Simulation summary

| compound | space group | method | remark | result | observed |
|---|---|---|---|---|---|
| CdIn4P4S(01-120) | R3m | HSE06, as a correction to r²SCAN+rVV10 | - | IP (HSE06, most stable facet) 5.49 eV; HSE06 electron affinity 4.06 eV | - |
| MgZnBe2Te4 | P2_1 | DFT-r2SCAN | - | density ρ 4.82 g/cm³; energy above the lowest-energy combination of other phases 30 meV atom⁻¹; atomization energy per atom 3.09 eV/atom | - |
| Pt3GeBi5 | P31m | r²SCAN+rVV10 | - | density ρ 12.72 g/cm³; energy above the lowest-energy combination of other phases 75 meV atom⁻¹; atomization energy per atom 4.13 eV/atom; DOS at EF 0.40 per eV per atom | - |
| monoclinic perovskite BiScO3(111) | - | r²SCAN+rVV10 | - | electron affinity (semilocal DFT) 2.43 eV; semi-local DFT ionization potential (IP) 5.57 eV | - |
| WO3 | Pnma | HSE06+D3 | - | calculated Eg (direct) 3.66 eV; bandgap calculated with spin–orbit coupling (SOC) 2.69 eV; density ρ 7.70 g/cm³; energy above the lowest-energy combination of other phases 92 meV atom⁻¹ | WO3 (P21/c): smallest direct gap 3.5 eV (direct optical gap, photoelectrochemical), band gap 2.6 eV (bulk), density 7.16 g/cm³ (specific gravity) |
| PbBi8Sc7Te24 | R3m | RPBE | on (0001) | RPBE potential of zero charge U_PZC 0.03 V; double-layer capacitance (RPBE) 9.9 μF/cm² | - |
| Zr3Al | I4/mmm | DFT-r2SCAN | - | shear modulus G 50 GPa; E 128 GPa | Zr3Al (L1_2, Pm-3m): Young's modulus 135 GPa |
| LaPb7 | P4/mmm | DFT-r2SCAN | - | mean atomic volume 31 Å³ per atom | - |